Computed values

osmium (P63/mmc), Nb diffusion via vacancies, Os-site substitutional–vacancy pair, vacancy also on the Os site | DFT (r2SCAN) | niobium Bader net charge in the minimum-energy state 1.44 e | Nb magnetic moment in the lowest-energy configuration 0 Bohr magnetons | ground-state relaxation volume -0.8 Å³ | nearest niobium-osmium separation in the lowest-energy state 2.67 angstrom